Computed values

| Formula | Case | Theory | Remark | Result |
|---|---|---|---|---|
| GaN(0001)-(2×2)-Ga_ad, clean surface | neutral Be atom on Ga's site, 1.05 nm² simulation cell | rev-vdW-DF2//r2SCAN+rVV10 | r2SCAN+rVV10 missed its lab check; the polar slab has an unscreened field | segregation energy from the fifth atomic layer to an adatom's place (negative if favourable) 1.92 eV; segregation energy from the fifth atomic layer to the top atomic layer (a threefold site) (negative if favourable) -0.76 eV; total-energy difference E3 − E5 for segregation from the fifth to the third atomic layer -0.19 eV |
| GaN(0001)-(2×2)-Ga_ad, clean surface | neutral Al atom on Ga's site, 1.05 nm² simulation cell | RPBE//r2SCAN+rVV10 | r2SCAN+rVV10 missed its lab check | segregation energy from the fifth atomic layer to an adatom's place (negative if favourable) 2.26 eV; segregation energy from the fifth atomic layer to the top atomic layer (a site that bears an adatom) (negative if favourable) 0.61 eV; segregation energy from the fifth atomic layer to the top atomic layer (a threefold site) (negative if favourable) 0.39 eV; total-energy difference E3 − E5 for segregation from the fifth to the third atomic layer -0.09 eV |
| GaN(0001)-(2×2)-Ga_ad, clean surface | neutral Mg atom on Ga's site, 1.05 nm² simulation cell | RPBE//r2SCAN+rVV10 | r2SCAN+rVV10 missed its lab check; the polar slab has an unscreened field | segregation energy from the fifth atomic layer to an adatom's place (negative if favourable) 0.75 eV; segregation energy from the fifth atomic layer to the top atomic layer (a site that bears an adatom) (negative if favourable) -0.33 eV; segregation energy from the fifth atomic layer to the top atomic layer (a threefold site) (negative if favourable) -0.52 eV; total-energy difference E3 − E5 for segregation from the fifth to the third atomic layer -0.19 eV |
| clean GaN(0001)-2×2 with Ga adatoms | neutral B atom on Ga's site, 1.05 nm² cell | RPBE//r2SCAN+rVV10 | r2SCAN+rVV10 missed its lab check | segregation energy from the fifth atomic layer to an adatom's place (negative if favourable) 1.46 eV; segregation energy from the fifth atomic layer to the top atomic layer (a site that bears an adatom) (negative if favourable) -0.68 eV; segregation energy from the fifth atomic layer to the top atomic layer (a threefold site) (negative if favourable) -0.94 eV; total-energy difference E3 − E5 for segregation from the fifth to the third atomic layer -0.14 eV |
| (2×2) reconstruction of clean GaAs(111)B | neutral Sb atom on As's site, 1.66 nm² simulation cell | ωB97M-V//r2SCAN+rVV10 | r2SCAN+rVV10 missed its lab check | segregation energy from the fifth atomic layer to an adatom's place (negative if favourable) -0.57 eV; segregation energy from the fifth atomic layer to the top atomic layer (a site that bears an adatom) (negative if favourable) -0.15 eV; segregation energy from the fifth atomic layer to the top atomic layer (a threefold site) (negative if favourable) -0.25 eV; total-energy difference E3 − E5 for segregation from the fifth to the third atomic layer -0.02 eV |